Calculated properties

Calculations on a neutral native nitrogen interstitial (N_{i}) in Hf2Zr2C3N (space group R-3m) (32-atom supercell, referenced to the pure elements) with SevenNet-l3i5 (machine-learned potential) yield a formation energy of 2.07 eV.
With DFT (PBE), we obtain for a neutral vacant phosphorus site (Va_{P}) in GaAlNP (space group Pmm2) (32-atom supercell, referenced to the pure elements) (remark: doubtful: it includes the strain energy of another functional's geometry) a formation energy of 0.82 eV.
With PBE+D3(BJ), we obtain for a neutral vacant phosphorus site (Va_{P}) in B6P (space group R-3m) (phosphorus-rich, 28 atoms/cell) (remark: doubtful: it includes the strain energy of another functional's geometry) a formation energy of 6.81 eV.
With DFT (PBE), we obtain for a neutral vacant gallium site (Va_{Ga}) (site 2 of 2) in AlGaP2 (space group P-4m2) (24-atom supercell, referenced to the pure elements) a formation energy of 4.41 eV.
Calculations on a neutral Si-on-Ir antisite (site 2 of 2) in ZrTaIr2Si2 (space group Pmn21) (24-atom cell, from the pure elements) with DFT (PBE) (remark: doubtful: it includes the strain energy of another functional's geometry) yield a formation energy of 1.98 eV.
Calculations on a neutral vacant scandium site (Va_{Sc}) (site 2 of 4) in Sc3InN4 (space group C2/m) (32-atom supercell, referenced to the pure elements) with DFT (PBE) yield a formation energy of 8.89 eV.
With revPBE+D3(BJ), we obtain for a neutral vacant lithium site (Va_{Li}) in LiC (space group Immm) (carbon-rich, 32 atoms/cell) (remark: doubtful: it includes the strain energy of another functional's geometry) a formation energy of 4.47 eV.
With DFT-LDA, we obtain for a neutral vacant magnesium site (Va_{Mg}) (site 2 of 2) in Mg2CdHgTe4 (space group Pm) (32-atom supercell, referenced to the pure elements) (remark: doubtful: it includes the strain energy of another functional's geometry) a formation energy of 4.18 eV.